{"formula": "Ca4SbAsSe", "sg": "P3m1", "xc": "DFT-LDA", "remark": "doubtful: it includes the strain energy of another functional's geometry", "excess enthalpy over a mechanical mixture of P-6m2 Ca4Sb2Se and P-6m2 Ca4As2Se [meV/atom]": 0.918}